Calculated properties

polar orthorhombic hafnium dioxide in Pca2₁, no. 29, complex of an Al substitutional on Hf and an O-site vacancy, charge +2, spin 1/2, on the O site with 4 Hf at a mean 2.18 Å, about C1 symmetry, nucleus: Hf with 6 O at 2.00 to 2.20 Å, 3.24 Å from the atom with the most spin by DFT-HSE06 (remark: the electron may be partly the host's own) -> net spin on the atom (in its Voronoi cell) -0.004 electrons, net d spin on the atom (in its PAW sphere) -0.003 electrons
zircon-type hafnium(IV) silicate, complex of an Al substitutional on Si and an O-site vacancy, charge 0, Cs symmetry, local vibrational mode: the highest of 2, in a phonon gap by PBEsol at r2SCAN's lattice (remark: its lab check passed, but had no case like this) -> harmonic wavenumber 818 cm-1
bare θ-TaN(0001), ending in Ta, surface Ta atom (bonded to 3 N, and to Cl and Hf of the adsorbate; level with the adsorbate-free surface's top heavy atom; one of 2 alike) beside reacted HfCl4 (split into Cl2Hf (on Ta) and 2 × Cl (on Ta)), adsorbate coverage of 1.12 per nm² by PBEsol ΔSCF on r2SCAN+rVV10 geometries (remark: its lab check passed, but had no case like this; the surface is metastable, as it has a lower form; its calibration, in a metal, may not carry over; other products may be lower) -> core-level Ta 4f7/2 binding energy (from the Fermi level, calibrated to one measured line) 22.40 eV
hafnium(IV) carbide in Fm3̄m, no. 225, Co interstitial by RPBE on r2SCAN geometries (remark: not checked against measurements) -> solution energy (against bulk Co) 5.68 eV
α-cristobalite SiO₂(101) slab with single (Q3) silanols at a coverage of 4.9 nm⁻², O atom (in C5H5O3Ru; bonded to 2 O) of the adsorbed product of the step O-Ru(C5H5)* + O3 → O-Ru(C5H5O3)* (earlier: RuCp2 binds at O-H and loses Cp as CpH), adsorbate coverage of 0.61 per nm² by HSE06 ΔSCF on r2SCAN+rVV10 geometries (remark: not checked against measurements; the product may have lower forms; less sure, as electrons probably drifted into a level that the hole pulls down) -> core-level O 1s binding-energy shift (relative to O bonded to 2 O in gaseous O3) -7.04 eV
gallium mononitride, Cr substitutional on Ga, charge -1, spin 2, about C3v symmetry, nucleus: N with 3 Ga at 1.89 to 1.91 Å and 1 Cr at 2.10 Å, 2.1 Å from the atom with the most spin, mean of 3 alike by DFT-HSE06 -> principal ¹⁴N hyperfine value (smallest in size) 0.04 MHz, principal ¹⁴N hyperfine value (middle in size) 0.31 MHz, principal ¹⁴N hyperfine value (largest in size) -0.81 MHz, core-polarization part of the isotropic ¹⁴N hyperfine coupling -0.05 MHz
amorphous InZnO_x (In/Zn = 1/1), O atom (bonded to 3 In and 1 Zn; 2.70 Å from the defect) at an O vacancy holding two H (charge 0; as two H on metals; the missing O was bonded to 3 In and 1 Zn; nearest metals Zn at 1.9 Å, In at 2.1 Å, In at 2.2 Å, In at 2.8 Å and In at 3.0 Å) by HSE06 on r2SCAN geometries (remark: such values missed their lab check; a learned potential made the glass) -> quadrupole coupling C_Q of ¹⁷O -2.51 MHz
rearranged configuration of F- and NH-bearing amorphous Si₃N₄, one impact of a neutral 50 eV Ar atom, incident at 55° from the normal, on a line that passes 0.90 Å from H 0.7 Å above the top and 0.89 Å from N at the top, slab at 0 K, depths below the host's highest atom, negative above it by r2SCAN molecular dynamics (remark: one trajectory, not a mean; a learned potential made the glass) -> depth of the projectile (at 0.8 fs) -1.96 Å, depth of the projectile (at 5 fs) -1.58 Å, depth of the projectile (at 9.2 fs) -1.21 Å, depth of the projectile (at 13.4 fs) -0.84 Å, depth of the projectile (at 17.7 fs) -0.47 Å, depth of the projectile (at 21.9 fs) -0.13 Å